α-quartz SiO2 in P3221, C on O's site next to S on O's site, charge +1, spin 1/2, about C1 symmetry, nucleus: O with 2 Si at 1.61 to 1.62 Å, 2.69 Å from the atom with the most spin
functional: DD-PBE0 on HSE06 geometries
isotropic ¹⁷O hyperfine coupling a: -6.67 MHz
axial ¹⁷O hyperfine coupling b (A∥ = a + 2b): -4.28 MHz
quadrupole coupling eQVzz/h of ¹⁷O: -5.14 MHz
net spin on the atom (in its Voronoi cell): 0.023 electrons

HfO$_2$ in Pca2$_1$, substitutional La impurity at the Hf site, charge +1, spin 1, about C1 symmetry, nucleus: O with 2 Hf at 2.02 to 2.13 Å, 1 O at 2.29 Å and 1 La at 2.49 Å, 2.29 Å from the atom with the most spin
functional: PBEsol on HSE06 geometries
remark: a lower, rearranged state exists; the defect's images may have set the spin's place; the electron may be partly the host's own
isotropic ¹⁷O hyperfine coupling a: -14.1 MHz
axial ¹⁷O hyperfine coupling b (A∥ = a + 2b): -26.4 MHz
quadrupole coupling eQVzz/h of ¹⁷O: -5.11 MHz
net spin on the atom (in its Voronoi cell): 0.344 electrons